| formula | symmetry | case | method | remark | result |
|---|---|---|---|---|---|
| argutite (germania) | - | Si on the Ge site neighboring Si on the Ge site (SiGe–SiGe), charge 0, atom: Si with 6 O at 1.79 to 1.88 Å, part of the defect | r²SCAN ΔSCF | such values missed their lab check; the frozen core may make Si's shifts 10 to 20% too large | Si 2p XPS chemical shift vs. Si on the Ge site (q = 0) 0.03 eV; Si 2p initial-state CLS vs. Si_Ge (q = 0) 0.03 eV; final-state component of the Si 2p CLS (vs. Si_Ge with q = 0) 0.00 eV |
| w-aluminum nitride | - | Ca on the Al site neighboring Hf on the Al site (CaAl–HfAl), charge -1, spin 1/2, about C1 symmetry, nucleus: N with 4 Al at 1.87 to 1.90 Å, 3.59 Å from the atom with the most spin | HSE06 | - | a_iso(¹⁴N) 20.1 MHz; dipolar hyperfine coupling T of ¹⁴N (A∥ = A_iso + 2T) 1.46 MHz; e²Qq/h (¹⁴N) -0.29 MHz; asymmetry parameter η 0.81; Voronoi atomic spin population ρ 0.041 electrons; s-projected spin magnetization within the atom's PAW sphere 0.006 electrons |
| t-Hf0.75Zr0.25O2:Ga (P42/nmc) with 12.5% Ga on the cation sublattice and 3.12% charge-compensating V_O on the O sublattice | - | zero external stress, random alloy modelled by one Hf21Zr7Ga4O62 SQS | r²SCAN+rVV10 | not checked against measurements; the tetragonal cell is distorted, and is tetragonal only on average | Hill average of the bulk modulus, K_H 210 GPa; shear modulus (Voigt–Reuss–Hill average) 84 GPa |
| amorphous phase of InGaZnO4 | - | one Ne atom, at one cell's bottleneck, in a ring of 2 Ga, 1 In, 2 Zn and 5 O atoms, centred 0.91 Å from the nearest atom of the undisturbed glass, closest contact Ne to Zn 2.15 Å | rev-vdW-DF2 on r²SCAN+rVV10 geometries | not checked against measurements; a learned potential made the glass; bonds of the glass change; the top is approximate, as no saddle converged | E_a for permeation (highest transition state on the easiest route through the glass vs. the free gas) 2.56 eV; diffusion barrier (highest point on the lowest-barrier path through the glass, relative to the lowest-energy site) 1.86 eV |
| gas-phase insertion SiH(N(CH3)2)3 + SiCl2 → CH3N(CH3)Si(N(CH3)2)(SiHCl2)N(CH3)CH3 | - | - | transition-state theory with Eckart tunneling on PW6B95-D3(BJ)//ωB97X-D3(BJ) | the same calculation in ωB97M-V missed its lab check on rates; may be far slower at low pressure | log10 k_HPL at 100 °C (k in cm³/molecule/s) -18.4; log10 k_HPL at 200 °C (k in cm³/molecule/s) -17.7; log10 k_HPL at 300 °C (k in cm³/molecule/s) -17.3; log10 k_HPL at 400 °C (k in cm³/molecule/s) -16.9 |
| Ge substituting for Al at the Σ3 (111)[1-10] symmetric tilt grain boundary in CsCl-type NiAl | - | one solute atom per 0.57 nm² | r2SCAN | not checked against measurements; the fracture surfaces are metastable | Rice-Wang change in cleavage work per impurity atom (negative when embrittling), impurity at its minimum-energy site on either cleaved surface -0.93 eV; change in ideal work of separation per area, solute in its most stable free-surface site on either side -0.26 J/m²; energy to transfer the solute from a substitutional site in bulk NiAl to its most stable site on either fracture surface -1.26 eV |
| reaction 18/7 Mo5Si3(s) + MoH2Cp2(g) → 27/7 MoSi2(s) + 10 MoC(s) + 6 H2(g) | - | - | r²SCAN+rVV10//rev-vdW-DF2 | this method missed its lab check, putting depositions too far uphill | ΔE_rxn (electronic) -2.57 eV; reaction free energy at 200 °C with each gas at 1 bar -6.07 eV; reaction free energy at 300 °C with each gas at 1 bar -6.51 eV; reaction free energy at 400 °C with each gas at 1 bar -6.99 eV |
| zinc-blende cadmium telluride | F-43m | B at an interstitial site (B_i), μ_i = μ_i(pure element) for every species | r²SCAN+rVV10 with HSE06 band edges | a lower state may be missing; not checked against measurements | formation energy with the Fermi level at midgap 3.63 eV; energetically most favorable charge state, Fermi level halfway between VBM and CBM 1 e |
| β-silicon nitride | P6_3/m | P on the Si site neighboring a N vacancy defect (PSi–VN), 3-fold Si-coordinated N site, mean distance 1.74 Å, total magnetic moment 0 μB for q = +2 and 1 μB for q = +1 | HISS | one charge is never the lowest (negative U); one vibration describes it poorly; such barriers missed their lab check, and real ones can be far lower | classical hole trapping barrier from configuration-coordinate potential energy curves, defect charge +1 before capture 0.07 eV |
| cubic Co (cobalt) | Fm-3m | step along [011] on the (100) surface, non-reconstructed (5 -1 1) vicinal slab, 1 ML step height, 6.1 Å terrace width | r²SCAN+rVV10 on rescaled PBEsol geometries | this method missed its lab check | ledge formation energy per edge repeat unit 353 meV; E_step per unit length 142.4 meV/Å |
| polar orthorhombic (Pca21) HfO2 with Ca on 3.12% of the cation sites and Ta on 6.25% of the cation sites | - | stress-free, one quasi-random Hf29Ta2CaO64 cell, uniform polarization reversal through the tetragonal structure | HSE06 on r²SCAN+rVV10 geometries | not checked against measurements | polarization switching barrier 68.9 meV per formula unit |
| AlN in the flat-layer P6_3/mmc-type hexagonal structure (planarity imposed), with Mg on 16.7% and Hf on 16.7% of cation sites | - | Al32Mg8Hf8N48 SQS supercell, one configuration, coherent with wurtzite (0001) at -2% biaxial strain | PBEsol | not checked against measurements | cell length a 3.179 Å; lattice parameter c 4.609 Å |
| a free-standing (10-10) film of 6 cation layers cut from wurtzite (P63mc) AlN | - | 3×2 cell, bare, doped with 1 Lu for Al per 92 Å² cell, dopants in the second cation layer | PBEsol on r²SCAN+rVV10 geometries | not checked against measurements | solution energy (taking up rock-salt LuN and giving off wurtzite AlN) 1.409 eV per Lu; doping-induced change in the vacuum level difference (dopant-side surface minus opposite surface) -0.18 eV |
| monoclinic hafnia | - | S on the O site neighboring Sn on the Hf site (SO–SnHf), charge -1, spin 1/2, on the O site with 3 Hf at a mean 2.08 Å, about C1 symmetry, nucleus: O with 3 Hf at 2.07 to 2.12 Å, 5.01 Å from the atom with the most spin | r²SCAN on HSE06 geometries | this charge is never the stable one; the sign means little, as η is near 1 | e²qQ/h for ¹⁷O 1.17 MHz |
| ordered Hf0.5Zr0.5O2 | Pc | N on the O site neighboring Y on the Zr site (NO–YZr), polar orthorhombic phase, Hf and Zr in alternate (001) planes, charge +3, spin 1/2, on the O site with 1 Hf and 2 Zr at a mean 2.11 Å, about C1 symmetry, nucleus: Hf with 6 O at 1.98 to 2.24 Å and 1 N at 2.25 Å, 2.25 Å from the atom with the most spin | r²SCAN on HSE06 geometries | the isotropic part lacks core polarization | Hf-177 isotropic HFCC -12.3 MHz; axial part (A∥ − A_iso)/2 of the ¹⁷⁷Hf hyperfine tensor 4.73 MHz |
| orthorhombic Sb2Se3 | Pnma | B on Sb's site, on the 4c site with 6 Se neighbours at a mean 2.95 Å | HSE06 | a charge may not be stable; a lower state may be missing | (2−/0) level's depth below the conduction band minimum 0.12 eV |